amorphous In-Ga-Zn-O (In:Ga:Zn = 1:4:1), O atom (neighbours Ga at 1.87 Å (which has 4 O), Zn at 1.93 Å (4 O), In at 2.23 Å (6 O); 1.43 Å from the defect) at an O vacancy (charge +2; the missing O was bonded to 2 Ga and 1 Zn; nearest metals Zn at 2.0 Å, Ga at 2.3 Å, Ga at 2.6 Å, In at 3.0 Å and Ga at 3.7 Å) | r²SCAN (remark: not checked against measurements; a learned potential made the glass; includes a lasting rearrangement of the glass; without the cell's charged background, about 0.2 eV higher per unit of positive charge; with the core hole its sign may differ) | O 1s BE shift (initial state only) vs. mean O BE of the defect-free film 0.03 eV | O 1s binding energy shift in the initial-state approximation, relative to the same atom without the defect 0.48 eV
amorphous In-Ga-Zn oxide (In:Ga:Zn = 5:1:3), O atom (bonded to 2 In and 2 Zn; 2.87 Å from the defect) at an O vacancy (charge +2; the missing O was bonded to 2 In and 2 Zn; nearest metals In at 2.1 Å, Zn at 2.2 Å, In at 2.6 Å, Zn at 2.8 Å and In at 3.4 Å) | r²SCAN (remark: not checked against measurements; a learned potential made the glass; without the cell's charged background, about 0.2 eV higher per unit of positive charge; with the core hole its sign may differ) | O 1s BE shift (initial state only) vs. mean O BE of the defect-free film 0.35 eV | O 1s binding energy shift in the initial-state approximation, relative to the same atom without the defect 0.22 eV
a-InZnO (In:Zn = 2:1), O atom (bonded to 3 In; to 3 In and 1 Zn without the defect; 2.77 Å from the defect) at an O vacancy holding one H (charge +1; as H on metal; the missing O was bonded to 3 In; nearest metals In at 2.0 Å, In at 2.3 Å, In at 2.4 Å, In at 3.1 Å and In at 3.2 Å) | r²SCAN (remark: not checked against measurements; a learned potential made the glass; the structure isn't a minimum in HSE06; without the cell's charged background, about 0.2 eV higher per unit of positive charge; with the core hole its sign may differ) | O 1s BE shift (initial state only) vs. mean O BE of the defect-free film -0.21 eV | O 1s binding energy shift in the initial-state approximation, relative to the same atom without the defect 0.08 eV
amorphous In-Ga-Zn-O (In:Ga:Zn = 1:3:2), O atom (neighbours Ga at 1.79 Å (which has 4 O), Ga at 1.96 Å (5 O), In at 2.33 Å (4 O); 3.23 Å from the defect) at an O vacancy with one H 2.5 Å away (charge -1; as H on metal; the missing O was bonded to 2 In, 1 Ga and 1 Zn; the metals nearest to the vacant site are In at 1.8 Å, In at 1.9 Å, Ga at 2.3 Å, Zn at 2.5 Å and Zn at 3.7 Å) | r²SCAN (remark: not checked against measurements; a learned potential made the glass; metals trap two of the electrons, and in HSE06 such forms are almost never as stable as charge +1; without the cell's charged background, about 0.2 eV higher per unit of positive charge; with the core hole its sign may differ) | O 1s BE shift (initial state only) vs. mean O BE of the defect-free film -0.38 eV | O 1s binding energy shift in the initial-state approximation, relative to the same atom without the defect -0.52 eV